Calculated properties

[hybrid DFT (HSE06)] In vacancy close to the interface between HfO₂ and the In-terminated InAs(001) surface, 1.0 Å deep in InAs from its bottom cation-terminated (001) interface with HfO₂ (interface 2), site with 2 As and 2 O nearest neighbors (remark: one site in one model; one charge is only metastable; the defect moves or rebonds away from this site; includes a wider rearrangement of the stack; this method missed its lab check; includes rebonding): mass-weighted displacement ΔQ between the charge states (-1/-2) = 30.1 amu^½ Å
[DFT (r2SCAN)] GaAs, tin–vacancy defect pair (Sn_Ga–V_As), energetically preferred configuration in each charge state: relaxation volume (charge +2, Fermi level at the valence band top) = 10.2 Å³, relaxation volume (charge +2, Fermi level at the conduction band bottom) = 45.7 Å³, slope of the formation energy with tensile biaxial strain in the (001) plane (charge +2, Fermi level at the valence band top) = -53 meV/%, slope of the formation energy with tensile strain under uniaxial stress along [110] (charge +2, Fermi level at the valence band top, minimum over orientations) = -38 meV/%, slope of the formation energy with tensile strain under uniaxial stress along [110] (charge +2, Fermi level at the valence band top, maximum over orientations) = -14 meV/%
[r2SCAN with half a core hole] a-InZnO (In:Zn = 2:1), O atom (neighbours Zn at 2.16 Å (which has 4 O), In at 2.26 Å (6 O), In at 2.32 Å (6 O), In at 2.32 Å (6 O)), defect-free, melt-quenched sample 6, broadened by 1 eV, energy scale aligned to the experimental peak of ZnO (remark: not checked against measurements; a learned potential made the glass): peak cross-section of the O K-edge absorption (1st of 3 peaks) = 1.11 Mb, peak cross-section of the O K-edge absorption (2nd of 3 peaks) = 0.94 Mb, peak cross-section of the O K-edge absorption (3rd of 3 peaks) = 0.40 Mb
[HSE06 on r2SCAN geometries] Si [#194], hexagonal-diamond structure, in shear on (0001) along [2-1-10], other stresses relaxed (remark: the same calculation in r2SCAN missed its lab check): ideal shear strength (estimated at r2SCAN's peak strain) = 11.5 GPa
[DFT (r2SCAN)] Si vacancy near the interface of a Hf₀.₅Zr₀.₅O₂/SiO₂ stack on Si(001), interface 1: upper (001) face of Si next to SiO₂, distance into Si: 7.2 Å, site coordination: 4 Si (remark: one site in one model; a nearby site is lower; a lower state of another sort isn't counted; the same calculation in HSE06 missed its lab check): effective correlation energy U (charge +1) = 0.39 eV
[HSE06-D3(BJ)//r2SCAN+rVV10 with a ωB97M-V cluster correction] H/Si₀.₅Ge₀.₅(100)-(2×1) at a coverage of one H on each dimer atom, etch step (*Ge)2(*SiH)Ge• + HBr(g) → (*Ge)2(*SiH)GeBr + H(g) (the dangling bond taking Br from HBr), 1.22 nm² surface cell (remark: not checked against measurements; one random arrangement of the alloy): adsorption energy before reaction (negative if bound) = -0.17 eV, reaction energy (from the separated reactants to the separated products) = 0.58 eV, reaction energy (from the separated reactants to the adsorbed products, before desorption) = 0.57 eV, desorption energy of the gaseous product = 0.01 eV
[ωB97M-V/C-PCM//B3LYP-D4] the aqueous cleavage of the Ta-O bond of TaO(OH)2-OTaO(OH)2 (a cluster model of Ta2O5) by F⁻, 3 further explicit waters, etchant at 1 mol/L, a path on which the metal first binds the new group (remark: this method missed its lab check; the change with temperature is unreliable; the metal has fewer neighbors than in many solids, so may react far more easily than its film; the metal may hold too few waters; ωB97M-V's barriers on metals are below measured ones; forms with a further bridge, which can be much lower, were left out): log10 of the Eyring rate per bond in s⁻¹ (80 °C, 1 mol/L of etchant) = 1.7
[hybrid DFT (HSE06)] monoclinic ZrO₂, lanthanum–lanthanum defect pair (La_Zr–La_Zr), charge -1, spin 1/2, about C1 symmetry, nucleus: La with 7 O at 2.25 to 2.44 Å, part of the defect, 4.38 Å from the atom with the most spin (remark: this charge is never the stable one; the isotropic part lacks core polarization): principal ¹³⁹La hyperfine value (smallest in size) = 6.06 MHz, principal ¹³⁹La hyperfine value (middle in size) = 6.16 MHz, principal ¹³⁹La hyperfine value (largest in size) = 15.3 MHz